Computed values

Q: What does r2SCAN+rVV10 give for a single Mn atom adsorbed on the pristine β-Si3N4(0001) surface (remark: the surface is metastable, as it has a lower form)?
A: The nearest-neighbor N distance at the lowest-energy site is 2.04 Å, the zad − z_top(clean) at the lowest-energy site is 0.17 Å, the Bader partial charge at the energetically preferred site is 1.22 e and the absolute Hirshfeld spin moment of the adatom at its most stable site is 4.14 Bohr magnetons.

Task: estimate the PBE0-D3(BJ)//ωB97X-D3(BJ) result for the gas-phase dissociative ionization e⁻ + Mo(PMe3)2 → Mo(PMe3)⁺ + PMe3 + 2 e⁻ (remark: not checked against measurements).
Answer: minimum energy thermochemically required for the reaction at 0 K 5.77 eV

Task: estimate the r²SCAN result for diffusion of the pair of substitutional Al and a vacancy on Ti sites along the Σ3 (112)[1-10] symmetric tilt grain boundary in rock-salt TiN (remark: not checked against measurements).
Answer: activation energy for migration along [1-10] 2.46 eV, activation energy for migration along [11-1] 4.31 eV, lowest-direction migration energy relative to bulk -1.36 eV and migration barrier in the easiest direction minus the bulk's, plus the segregation energy -1.92 eV

Task: estimate the detailed balance with unit sticking on r2SCAN+rVV10//rev-vdW-DF2 result for ZnCl2 adsorbed on the Ni(111) surface (remark: the same calculation in rev-vdW-DF2 missed its lab check on binding energies; some starts fell apart, so it may be short-lived).
Answer: log10(kd/s⁻¹) for desorption at 200 °C -6.0, log10(kd/s⁻¹) for desorption at 300 °C -2.3 and log10(kd/s⁻¹) for desorption at 400 °C 0.2

Q: What does binary-encounter-Bethe (BEB) theory on Hartree-Fock orbitals with an ωB97M-V threshold give for gaseous Si(OMe)2 (name: dimethoxosilicon) (remark: not checked against measurements)?
A: The total cross section for ionization by electron impact at 70 eV is 11.2 Å², the total cross section for ionization by electron impact at 100 eV is 11.1 Å², the total cross section for ionization by electron impact at 200 eV is 9.03 Å², the total cross section for ionization by electron impact at 500 eV is 5.40 Å² and the total cross section for ionization by electron impact at 1000 eV is 3.30 Å².

Q: What does HSE06 give for interstitial N in zinc-blende ZnSe (F-43m) (remark: a lower state may be missing; the host's gap may be too narrow; this method missed its lab check)?
A: The ε(+1/0) − Ev is 0.66 eV, the Ec − ε(+1/0) is 1.77 eV, the ε(0/−1) − Ev is 1.86 eV and the Ec − ε(0/−1) is 0.57 eV.

Task: estimate the B2GP-PLYP-D3(BJ)//ωB97X-D3(BJ) result for the gas-phase dissociative ionization e⁻ + NHiPr → iPr + NH⁺ + 2 e⁻ (parent molecule: isopropylaminyl radical) (remark: not checked against measurements; a ground state's spin is unsure).
Answer: minimum energy thermochemically required for the reaction at 0 K 16.73 eV

Q: What does r²SCAN give for wurtzite Al0.75Sc0.25N with Ti on 12.5% of the cation sites and compensating vacancies on 4.17% of the cation sites (stress-free, one quasi-random Al28Sc12Ti6N48 cell, uniform polarization reversal through the layered hexagonal structure) (remark: the same calculation in r2SCAN+rVV10 missed its lab check; real films switch at far lower fields)?
A: The intrinsic coercive field from the maximum slope of the switching path, forward is 6.5 MV/cm and the intrinsic coercive field from the maximum slope of the switching path, backward is 8.8 MV/cm.